DFT results

compound & symmetry & method & result \\
\hline
Sr$_{5}$CaAg$_{6}$ & Immm, #71 & r2SCAN & Ag 4d orbital occupancy per atom 9.9; mean energy of the filled silver 4d states measured from the Fermi level -4.95 eV \\
Cs3MoF6 & Fm-3m & r²SCAN+U & onset of opposite-spin states below the top of the valence band 3.29 eV; conduction band edge splitting ΔE$_{c}$ between spin channels 0.13 eV \\
ScAl2 & P63/mmc & r2SCAN & maximum ρλ over the transport axes 15.9 ×10⁻¹⁶ Ω m² \\
K$_{2}$Mn(SO$_{4}$)F$_{3}$ & P2$_{1}$/c, #14 & r²SCAN+U & band gap pressure coefficient -5.6 meV/GPa; calculated band gap volume deformation potential 0.19 eV; calculated derivative of the smallest direct gap with respect to ln V 0.26 eV; log-log slope of magnetic moment versus volume 0.08; bulk modulus (K) 33.0 GPa \\